{"formula": "CuAu-ordered In0.5Ga0.5P", "xc": "PET-MAD-S 1.6 (machine-learned potential)", "elastic constant C44 [GPa]": 52.15, "Poisson's ratio (Hill average)": 0.267, "Vickers hardness (empirical estimate) [GPa]": 5.953, "longitudinal speed of sound in a polycrystal [km/s]": 5.265, "transverse speed of sound in a polycrystal [km/s]": 2.968, "elastic Debye temperature [K]": 346.4}
{"formula": "tetragonal ordered Cd0.2Zn0.8S", "sg": "I-4m2", "xc": "Stillinger-Weber (force field)", "elastic constant C44 [GPa]": 25.30, "Poisson's ratio (Hill average)": 0.344, "longitudinal speed of sound in a polycrystal [km/s]": 5.067, "transverse speed of sound in a polycrystal [km/s]": 2.471, "elastic Debye temperature [K]": 301.0}